Crystal & Symmetry & Case & Method & Remark & Result & experiment \\
\hline
trigonal ZnSiN2 & P3m1, No. 156 & +3.6% biaxial strain parallel to (0001) & LDA & - & lowest optical phonon frequency at Γ (imaginary shown as negative) 167.4 cm^-1 & - \\
rhombohedral TaLiO3 & R-3c, No. 167 & -1% uniaxial strain parallel to [0001] & GGA-PBEsol & - & a-axis length 5.199 Å; c-axis length 13.53 Å; D_calc 7.423 g/cc; mean NN distance 1.974 Å; min. Ta–1NN distance 1.979 Å; longest Ta bond length in the first coordination shell 1.979 Å & unstrained TaLiO3 (3m, R3c): density 7.45 g/cm³ (single crystal); unstrained TaLiO3 (trigonal, R-3c): a = 5.22, c = 13.763 Å \\
double perovskite CaBa2TeO6 & - & 3 GPa & MACE-MPA-0 (machine-learned potential) & - & volume per atom 15.0 Å3/atom & - \\
tetragonal Al5Ni3 & P4/mmm, No. 123 & +1% biaxial strain parallel to (001) & GGA-PBEsol & - & volume per atom 12.8 Å3/atom & - \\
CdO & F-43m & +1.5% biaxial strain in the (001) plane, other dimensions held & GGA-PBEsol & - & theoretical band-gap energy 0.00 eV & unstrained CdO (Fm-3m): optical gap 2.5 eV \\
trigonal Sc2AlN3 & P-3m1, No. 164 & - & PET-MAD-S 1.6+D3(BJ) (machine-learned potential) & - & C44 164.7 GPa; Poisson's ratio νH in the Hill approximation 0.193; longitudinal wave speed cL in a polycrystal 10.18 km s⁻¹; S-wave velocity of the polycrystalline material 6.280 km s⁻¹; θD^el 953.3 K & - \\
orthorhombic ordered Ta0.5Nb0.5P & Pmma, No. 51 & - & GGA-PBE & - & ΔHf -0.58 eV per atom & - \\
hexagonal Cu2SbBi & P-6m2, No. 187 & - & LDA & doubtful: it includes the strain energy of another functional's geometry & ΔHf 0.10 eV per atom & - \\